DFT results

- Si(111), with one H on each top Si atom, etch step (*Si)2SiF2 + H2O(g) → (*Si)SiF2(OH) + *SiH (H2O breaking the Si-Si back bond; once the site has reacted with 1 HF), 1.15 nm² cell: transition-state theory on HSE06-D3(BJ)//r²SCAN+rVV10 (remark: r2SCAN+rVV10 missed its lab check on barriers) log10 of the rate per vacant site in s⁻¹ for barrier crossing from the gas phase, 1 Torr and 25 °C -14.7, log10 of the rate per vacant site in s⁻¹ for barrier crossing from the gas phase, 1 Torr and 250 °C -7.4, log10 of the rate per vacant site in s⁻¹ for barrier crossing from the gas phase, 1 Torr and 600 °C -3.4, common logarithm of the elementary-step rate constant in s⁻¹ at 25 °C, referenced to the adsorbed state -8.2, common logarithm of the elementary-step rate constant in s⁻¹ at 250 °C, referenced to the adsorbed state -0.1
- a-In–Ga–Zn–O with cation ratio In:Ga:Zn = 5:1:6, Zn atom (bonded to 4 O; 2.76 Å from the defect) at an O vacancy holding one H (charge +1; as H on metal; the missing O was bonded to 2 In and 2 Zn; nearest metals Zn at 2.0 Å, In at 2.3 Å, Zn at 2.4 Å, In at 2.5 Å and Zn at 2.9 Å): r2SCAN (remark: such values missed their lab check; a learned potential made the glass) ⁶⁷Zn C_Q 26.5 MHz, quadrupole asymmetry parameter η 0.49
- N on O's site in amorphous In-Zn oxide (In:Zn = 5:1), at an O site originally bonded to In at 2.04 Å, In at 2.07 Å, In at 2.11 Å: DD-PBE0 (remark: a learned potential made the glass; not checked against measurements, and a related check on crystals missed; a single hole may be bound too weakly; one site in one model) E_CBM - E(+1/0) 0.19 eV, E_CBM - E(0/-1) 0.15 eV, E(+1/0) - E_VBM 2.28 eV, E(0/-1) - E_VBM 2.33 eV
- HCO* → CH* + O* on Rh(111) already carrying 4.0 × 10¹⁴ C adatoms/cm², 1.01 nm² surface supercell: RPBE//rev-vdW-DF2 (remark: the layer rearranges into a higher form than its reference, and a lower one may exist) activation energy from the adsorbed reactant 1.59 eV, activation barrier for the back reaction starting from separately adsorbed products 1.53 eV, change in transition-state energy from the clean surface, with both energies relative to the gas 0.44 eV
- GeS2 in the amorphous state, reaction Ge-S + HF → Ge-F + H-S of one molecule with one Ge-S bond, for one representative 2.23 Å Ge–S bond, attacked Ge coordinated by 4 S, leaving S by 2 Ge, Ge–S–Ge angle 109°: PBE0-D3(BJ) on r²SCAN+rVV10 geometries (remark: not checked against measurements; a learned potential made the glass) energy of the unreacted molecule adjacent to the bond vs. the isolated molecule and guest-free glass 0.06 eV
- a-Al2O3 with 7.2 F/nm², reaction Al* + 3 F* + C2H6(g) → Al vacancy + AlF2(C2H5)(g) + HF(g) at a top Al atom (originally bonded to 2 O and 2 F), surface unit cell of 1.11 nm²: rev-vdW-DF2//r²SCAN+rVV10 (remark: r2SCAN+rVV10 missed its lab check on which materials etch; one patch of a glass that a learned potential made; the surface is metastable, as it has a lower form) overall ΔE per removed atom 4.52 eV
- (101) surface of α-cristobalite SiO2 with a single-silanol density of 4.9 nm⁻², surface O atom (bonded to H and Si, and to Hf of the adsorbate; level with the adsorbate-free surface's top heavy atom) beside the adsorbed product of the step O-HfCl3* + MeOH → O-HfCl2(OMe)* + HCl (earlier: HfCl4 binds at O-H and loses Cl as HCl), surface concentration Γ = 0.61 nm⁻²: r²SCAN ΔSCF on r²SCAN+rVV10 geometries (remark: its lab check passed, but had no case like this; the product may have lower forms) O 1s core ionization energy (relative to the vacuum level of the surface with no adsorbate, calibrated using one experimental peak) 539.38 eV, oxygen 1s core-electron binding energy shift (ΔCEBE) from the same level in the substrate 1.41 eV, initial-state contribution to the substrate-referenced oxygen 1s binding-energy shift 1.24 eV, relaxation contribution to the O 1s chemical shift with respect to the substrate peak 0.17 eV
- reaction hfac* + O* → CF3C(O)CC(CF3)O* + OH* on Ir(111), hfac: hexafluoroacetylacetonate: optB88-vdW//rev-vdW-DF2 (remark: the same calculation in rev-vdW-DF2 missed its lab check) activation barrier with respect to the separately adsorbed reactants 1.16 eV